Calculated properties

| formula | symmetry | case | theory | remark | phonon thermal conductivity at 200 K [W m⁻¹ K⁻¹] | phonon thermal conductivity at 400 K [W m⁻¹ K⁻¹] | phonon thermal conductivity at 600 K [W m⁻¹ K⁻¹] |
|---|---|---|---|---|---|---|---|
| 4H-silicon carbide | - | Li dopant on a Si site (LiSi), 4H, Si(k) site, neutral charge state, 3 unpaired electrons, defect concentration 1×10²⁰ cm⁻³, directionally averaged | PBEsol (partly with r²SCAN force constants) + T-matrix and Boltzmann transport | the same calculation in r2SCAN missed its lab check; leaves out scattering by the defect's spin or reorientation; the change in the bonds probably reaches beyond the atoms calculated; from a small supercell, whose images affect the defect strongly | 289 | 133 | 91.9 |
| diamond cubic silicon | Fd3̄m | Cr on a lattice site (CrSi), neutral charge state, spin moment 2 μB, defect density 1×10²⁰ cm⁻³ | PBEsol (partly with r²SCAN force constants) + T-matrix and Boltzmann transport | the same calculation in r2SCAN missed its lab check; leaves out scattering by the defect's spin or reorientation; from a small supercell, whose images affect the defect strongly | 103 | 53.4 | 36.8 |
| wurtzite gallium(III) nitride | - | Li at an interstitial site (Liᵢ), defect charge +1, conc. 1E20 cm-3, w/o free-carrier scattering, directional avg. | HSE06 (partly with r²SCAN force constants) + T-matrix and Boltzmann transport | the same calculation in r2SCAN missed its lab check on dopants that give free carriers; the defect's scattering is probably a little low | 268 | 119 | 79.2 |
| diamond (carbon) | - | Y on a lattice site (YC), charge state q = 0, spin S = 1/2, defect density 1×10²⁰ cm⁻³ | r²SCAN + T-matrix and Boltzmann transport | this method missed its lab check; leaves out scattering by the defect's spin or reorientation; rough, as a distortion around the defect is nearly unstable | 326 | 341 | 330 |
| B3 aluminum arsenide | - | vacant As lattice site, +3 charge state, 1 × 10²⁰ defects per cm³, excluding phonon scattering by free carriers | HSE06 (partly with r²SCAN force constants) + T-matrix and Boltzmann transport | the same calculation in r2SCAN missed its lab check on dopants that give free carriers; the defect's scattering is probably a little low; a lower structure may have been missed; this charge state may not be the stable one | 28.3 | 18.4 | 14.4 |
| diamond-cubic germanium | Fd3̄m | Li at an interstitial site (Liᵢ), +1 charge state, 1 × 10²⁰ defects per cm³, excluding phonon scattering by free carriers | HSE06 (partly with r²SCAN force constants) + T-matrix and Boltzmann transport | the same calculation in r2SCAN missed its lab check on dopants that give free carriers | 91.6 | 44.4 | 29.0 |
| β-Si3N4 | P63/m | La on Si's site, charge -1, La relaxed off the site, like an interstitial beside a vacancy, no free-carrier scattering, 1e20 defects/cm³, averaged over directions | PBEsol (partly with r²SCAN force constants) + T-matrix and Boltzmann transport | the same calculation in r2SCAN missed its lab check on dopants that give free carriers; the defect's scattering is probably a little low; this method makes the pure crystal's conductivity far too high | 58.2 | 40.2 | 31.5 |
| zinc-blende GeSi | - | Cr dopant on a Ge site (CrGe), ordered supercell, q = 0, 2 unpaired spins, defect density 1e20 cm⁻³ | PBEsol (partly with r²SCAN force constants) + T-matrix and Boltzmann transport | the same calculation in r2SCAN missed its lab check; leaves out scattering by the defect's spin or reorientation; from a small supercell, whose images affect the defect strongly; the real, disordered material conducts heat much less well | 66.8 | 38.4 | 28.1 |